Formula & Space group & Method & Result \\
\hline
Sc2AuS & Cmcm & r²SCAN & interband imaginary permittivity ε″ at 0.5 eV 78; interband imaginary permittivity ε″ at 0.75 eV 35; interband imaginary permittivity ε″ at 1 eV 20; interband imaginary permittivity ε″ at 1.25 eV 16; interband imaginary permittivity ε″ at 1.5 eV 13; interband imaginary permittivity ε″ at 2 eV 11 \\
VW3Mo2 & Cmmm & r²SCAN & interband imaginary permittivity ε″ at 0.5 eV 36; interband imaginary permittivity ε″ at 0.75 eV 31; interband imaginary permittivity ε″ at 1 eV 37; interband imaginary permittivity ε″ at 1.25 eV 34; interband imaginary permittivity ε″ at 1.5 eV 32; interband imaginary permittivity ε″ at 2 eV 26 \\
HfNi$_5$P$_4$ & Immm & r²SCAN & interband imaginary permittivity ε″ at 3 eV 12; interband imaginary permittivity ε″ at 5 eV 9.8 \\
ThAu$_2$In & Fm-3m & r²SCAN & interband imaginary permittivity ε″ at 0.5 eV 52; interband imaginary permittivity ε″ at 0.75 eV 47; interband imaginary permittivity ε″ at 1 eV 49; interband imaginary permittivity ε″ at 1.25 eV 24; interband imaginary permittivity ε″ at 1.5 eV 15; interband imaginary permittivity ε″ at 2 eV 7.0 \\